Calculated properties

SrLaMnNbO6 (space group Pc) was studied in HSE06 hybrid DFT, where its energy of formation equals -3.0 eV/atom.
The (131) surface plane of monoclinic Nb6C5 was studied in r2SCAN meta-GGA (remark: on (131), nearest to Nb), where its barrier to splitting adsorbed H2O in r2SCAN equals 0.60 eV and its transition-state energy for splitting H2O in r2SCAN equals -0.065 eV.
Within r2SCAN meta-GGA, FeCo2Al8 (space group Immm) is found to have a volume of 14 Å³/atom.
Within r2SCAN meta-GGA, Ru2NbTb (space group P4/mmm, No. 123) is found to have a volume of 18 Å³/atom.